* HCl adsorbed on a bare IrO2(110) slab, coverage 0.83 per nm², reacted: split into Cl (on Ir) and H (on O), 1 Cl-H bond opened: RPBE (remark: the thin slab distorts) shortest bond from adsorbate Cl to surface Ir 2.33 Å